Calculated properties

At the PBEsol on r²SCAN+rVV10 geometries level, a T-phase (P42/nmc) HfO₂ (112) film with 12 layers of metal ions and vacuum on both sides (indexing cell: 3.6 × 3.6 × 5.2 Å, adsorbates: none, symmetry: constrained) (remark: not checked against measurements) shows a bulk energy of the parent phase with respect to monoclinic P21/c bulk of 134.8 meV per cation.